Calculated properties

Formula & Space group & System & Functional & Minimum S-Ta distance [Å] & Minimum S-N distance [Å] & S offset from the closest perfect-lattice N position (a vacancy) [Å] \\
\hline
tantalum mononitride (TaN) & P-62m, #189 & sulfur trapped by the nitrogen vacancy, S next to 5 Ta and 2 N & r2SCAN & 2.22 & 2.80 & 0.12 \\